DFT results

Within r2SCAN meta-GGA, an O atom (bonded to 2 In and 2 Ga; to 2 In and 1 Ga without the defect; 2.58 Å from the defect) at interstitial H (charge -1; as H on metal; nearest metals In at 1.9 Å, In at 2.0 Å, Ga at 2.6 Å, In at 2.9 Å and Ga at 3.4 Å) in amorphous InGaO_x (In/Ga = 1/1) (remark: such values missed their lab check; a learned potential made the glass; usually not the lowest form at this charge; includes a lasting rearrangement of the glass) is found to have an electric quadrupole coupling constant C_Q of the O-17 nucleus of -2.87 MHz and an asymmetry parameter of the nuclear quadrupole interaction of 0.89.
Within r2SCAN meta-GGA, an O atom (bonded to 1 In and 3 Zn; to 1 In and 4 Zn without the defect; 2.60 Å from the defect) at interstitial H (charge -1; as H on metal; nearest metals Zn at 1.6 Å, Zn at 1.7 Å, Zn at 2.6 Å, Zn at 2.6 Å and Zn at 2.8 Å) in amorphous InZnO_x (In/Zn = 1/3) (remark: such values missed their lab check; a learned potential made the glass; usually not the lowest form at this charge; includes a lasting rearrangement of the glass) is found to have an electric quadrupole coupling constant C_Q of the O-17 nucleus of 2.06 MHz and an asymmetry parameter of the nuclear quadrupole interaction of 0.45.
Within transition-state theory on RPBE//r2SCAN+rVV10, the etch step (*Si)SiCl3 + HCl(g) → *SiH + SiCl4(g) (HCl breaking the last Si-Si back bond; once the site has reacted with 2 HCl) on Si(111) with one H on each top Si atom (in-plane supercell area: 1.15 nm2) (remark: r2SCAN+rVV10 missed its lab check on barriers; a higher saddle may lie on the way; other bonds change too) is found to have a log10 of the rate per empty site in s⁻¹ for gas-phase reactant at 1 Torr crossing the barrier at 25 °C of -32.1, a log10 of the rate per empty site in s⁻¹ for gas-phase reactant at 1 Torr crossing the barrier at 250 °C of -17.0 and a log10 of the rate per empty site in s⁻¹ for gas-phase reactant at 1 Torr crossing the barrier at 600 °C of -8.9.
Within optB88-vdW//rev-vdW-DF2, the reaction H2O* + O* → 2 OH* on Ru(0001) precovered with 11.8 O per nm² (periodic surface cell of 1.02 square nanometres) (remark: not checked against measurements; the layer rearranges into a higher form than its reference, and a lower one may exist) is found to have a surface reaction energy ΔE, each adsorbate in its own cell of 0.43 eV.
Within PBE0-D3(BJ), the gas-phase reaction Sn(hmds)2 + H2O → Sn(hmds)(OH) + SiMe3(NHSiMe3) (hmds: bis(trimethylsilyl)amido) (remark: not checked against measurements; the reactants first form a complex; the barrier from the reactants' complex may be much higher) is found to have an enthalpy of activation, ΔH‡, at T = 298 K for a single step, with separated reactants as the zero of enthalpy of -21.2 kJ mol⁻¹ and an entropy of the transition state relative to the separated reactants at 298 K and 1 bar, single step of -167 J/(mol K).
the gas-phase dissociative electron attachment e⁻ + AlMe(NEtMe) → Al(NEtMe) + CH3⁻ was studied in r2SCAN-D4//ωB97X-D3(BJ) (remark: not checked against measurements), where its minimum energy thermochemically required for the reaction at 0 K equals 1.89 eV.
Within rev-vdW-DF2, an adlayer of OH on N-terminated ε-TaN(10-11) (1.12 nm² cell) (remark: not checked against measurements; at best metastable in rev-vdW-DF2) is found to have an average formation energy per adsorbate at a coverage of 11.6 nm⁻², relative to gas-phase H2O and H2 of -1.41 eV and an average formation energy per adsorbate at a coverage of 12.5 nm⁻², relative to gas-phase H2O and H2 of -1.23 eV.
A defect pair of a native C interstitial and a substitutional As impurity at the Si site (C_i–As_Si) in 4H-SiC (4H polytype, charge 0, spin 1/2, on the hexagonal site of Si, about Cs symmetry, nucleus: Si with 5 C at 1.85 to 2.16 Å, 2.16 Å from the atom with the most spin, mean of 2 alike) was studied in DD-PBE0 on HSE06 geometries (remark: the isotropic part lacks core polarization), where its isotropic ²⁹Si hyperfine parameter A_iso equals -39.0 MHz and its silicon-29 dipolar hyperfine coupling constant (A∥ − A_iso)/2 equals -2.77 MHz.
N on O's site in monoclinic HfO2 (P21/c) (charge 0, spin 1/2, on the O site with 3 Hf at a mean 2.08 Å, about C1 symmetry, nucleus: Hf with 6 O at 2.03 to 2.25 Å and 1 N at 2.18 Å, 2.18 Å from the atom with the most spin) was studied in DD-PBE0 on HSE06 geometries (remark: this charge is never the stable one; the isotropic part lacks core polarization), where its isotropic hyperfine coupling constant of ¹⁷⁷Hf equals -18.3 MHz and its axial hyperfine constant b of hafnium-177 with A∥ = a + 2b equals -0.65 MHz.
gaseous ReO2Cl3 (name: trichlorodioxorhenium) was studied in binary-encounter-Bethe (BEB) theory on Hartree-Fock orbitals with an ωB97M-V threshold (remark: not checked against measurements; Hartree-Fock's electronic state may differ from DFT's), where its 100 eV total electron ionisation (EI) cross-section equals 14.3 Å², its 200 eV total electron ionisation (EI) cross-section equals 11.7 Å², its 500 eV total electron ionisation (EI) cross-section equals 7.03 Å² and its 1000 eV total electron ionisation (EI) cross-section equals 4.30 Å².
Within HSE06 hybrid DFT, V_Si near the interface of 4H-SiC with SiO2 on both polar c-plane faces (in 4H-SiC, 5.8 Å from interface 1 on the Si face (0001) facing SiO2, bonded to 4 C) (remark: one site in one model; the defect moves or rebonds away from this site; this method missed its lab check) is found to have a +2/+1 trap level above the valence band edge of 4H-SiC of 1.35 eV, a thermodynamic charge-transition level ε(+2/+1) below the conduction-band minimum of 4H-SiC of 1.79 eV, a +2/+1 CTL referenced to the VBM of amorphous SiO2 of 3.44 eV, a CTL (+2/+1) depth below the a-SiO2 CBM of 4.04 eV, a +1/0 trap level above the valence band edge of 4H-SiC of 1.97 eV and a thermodynamic charge-transition level ε(+1/0) below the conduction-band minimum of 4H-SiC of 1.16 eV.
Within r2SCAN meta-GGA, a Zn atom (bonded to 5 O; 3.06 Å from the defect) at interstitial H (charge +1; as a hydroxyl; nearest metals Zn at 2.3 Å, Ga at 2.4 Å, Zn at 2.8 Å, Zn at 2.9 Å and Zn at 3.1 Å) in low-density a-InGaZnO4 model with ρ = 5.53 g·cm⁻³ (remark: such values missed their lab check; a learned potential made the glass) is found to have a nuclear quadrupole coupling constant C_Q of ⁶⁷Zn of -17.0 MHz and an asymmetry parameter of the nuclear quadrupole interaction of 0.33.
The etch step *Al + *OH + HF(g) + NH3(g) → *Al-F + H2O(g) + NH3(g) (HF turning OH into H2O, with NH3 as the proton's relay) on hydroxylated α-Al2O3(0001) slab bearing 15.3 bridge-bonded OH per nm² (in-plane supercell area: 1.37 nm2) was studied in RPBE//r2SCAN+rVV10 (remark: not checked against measurements), where its E_ads of both molecules together before reaction (negative if bound) equals -0.65 eV and its E_rxn at the best site found, isolated reactants to isolated products equals -0.83 eV.
Within ωB97M-V//ωB97X-D3(BJ), the gas-phase dissociation BCl(OiPr)⁺ → B(OiPr)⁺ + Cl (remark: not checked against measurements) is found to have an energy change on dissociation at 0 K of 5.55 eV.
NiAl film growth on NiAl(110) (Al/Ni termination) from Ni(CO)4–Al(N(CH3)2)3–H2 thermal ALD cycles (doses: 10 Pa for 2 s then 100 Pa for 10 s then 100 Pa for 10 s, with 5 s purges) was studied in a mean-field microkinetic model on optB88-vdW//rev-vdW-DF2 (worse than guessing on published processes) (remark: this model missed its lab check; growth from the precursor alone may be false; the model has no sink for the precursor's carbon, so any that stays limits growth; unlimited, CVD-like growth from an endless supply of gas, off the film's composition, with solid C favoured), where its net Al GPC at 100 °C equals 0.046 atoms/nm², its net Ni GPC at 100 °C equals 1.6 atoms/nm², its net Al GPC at 200 °C equals 15 atoms/nm² and its net Ni GPC at 200 °C equals 510 atoms/nm².
Within r2SCAN+rVV10, the etch step (*O)SiF3 + HF(g) → *OH + SiF4(g) (HF breaking the last Si-O back bond; once the site has reacted with 1 HF) on SiO2(0001) (α-quartz) with a surface hydroxyl density of 9.7 nm⁻² in the form of geminal silanols (in-plane supercell area: 1.44 nm2) is found to have an O-H distance of the newly formed bond in the product of 0.98 angstrom.
Within r2SCAN-D4//ωB97X-D3(BJ), dissociative electron capture by gaseous SiHClI to give SiClI + H⁻ (remark: not checked against measurements) is found to have a minimum energy thermochemically required for the reaction at 0 K of 1.57 eV.
Ni diffusion by exchange with a vacancy in W2C (#162) (occupying the W lattice site, associated with a missing W atom) was studied in RPBE on r2SCAN geometries (remark: not checked against measurements; activation energies built on it missed their lab check), where its activation energy for migration within the (001) plane equals 2.76 eV, its upper limit on the migration energy for diffusion in all three dimensions equals 2.78 eV and its highest transition-state energy among the impurity hops, referenced to the ground-state impurity–vacancy complex equals 1.27 eV.
A Hf atom (in C6H18HfN3; bonded to 3 N, and to 2 O of the surface) of the adsorbed product of the step O-H* + Hf(NMe2)4 → O-Hf(NMe2)3* + HNMe2 on (10-10) surface of AlN with one OH group bound to each outermost aluminum atom and one hydrogen atom to each outermost nitrogen atom (areal coverage of 1.08 per square nanometer) was studied in HSE06 ΔSCF on r2SCAN+rVV10 geometries (remark: its lab check passed, but had no case like this; the surface is metastable, as it has a lower form; its calibration, in a metal, may not carry over; the product may have lower forms; less sure for a transition metal in a compound), where its Hf 4f7/2 XPS peak position on a binding-energy scale zeroed at the adsorbate-free surface's vacuum level and calibrated with one measured line equals 19.70 eV.
Within ωB97M-V//r2SCAN+rVV10, Hf(NMe2)4 adsorbed on hydroxylated β-Ga2O3(010), with 5.8 terminal OH and 5.8 bridging OH per nm² (coverage 0.73 per nm², reacted: HfC8H26N4 (with H2 from the surface, on O)) (remark: not checked against measurements; other products may be lower) is found to have a reactive adsorption energy relative to the gas-phase molecule (negative = exothermic) of -3.45 eV.
A Ga atom (bonded to 4 O; 3.91 Å from the defect) at an O vacancy holding one H (charge +1; as H on metal; the missing O was bonded to 1 In and 2 Ga; nearest metals Ga at 2.1 Å, In at 2.3 Å, Ga at 2.7 Å, Ga at 3.3 Å and In at 3.5 Å) in amorphous InGaO_x (In/Ga = 3/1) was studied in LAK on r2SCAN geometries (remark: such values missed their lab check; a learned potential made the glass), where its ⁷¹Ga quadrupole coupling C_Q (eQV_zz/h) equals 32.3 MHz.
the gas-phase protolysis Rh(acac)(cod) + HCl → Rh(cod)Cl + Hacac (Hacac: acetylacetone (enol), acac: acetylacetonate, cod: 1,5-cyclooctadiene) was studied in PBE0-D3(BJ)//ωB97X-D3(BJ) (remark: the same calculation in ωB97M-V missed its lab check on activation energies; the saddle lies below the separated products), where its activation enthalpy at 298 K relative to the separated reactants on the singlet surface equals 13.6 kJ mol⁻¹.
Within r2SCAN+rVV10 on rescaled r2SCAN geometries, F trapped at a vacancy of Ir in IrAl (Pm-3m) (F next to 6 Al, including the vacancy's formation, F taken from F2 gas, removed Ir referred to the pure element) (remark: not checked against measurements; the real crystal is probably full of vacancies, unlike this ideal one) is found to have an E_sol (no ZPE) of -0.90 eV and an impurity solution energy after r2SCAN zero-point correction of -0.89 eV.
Within RPBE//rev-vdW-DF2, SiH3SiHSiH3 adsorbed on Ni/Si-terminated NiSi(111) precovered with 1.9 (Cp) per nm² (1.54 nm² cell) (remark: the same calculation in rev-vdW-DF2 missed its lab check on clean surfaces; the clean surface's cell may differ in width) is found to have an E_ads − E_ads(clean surface), positive if weaker of 0.08 eV.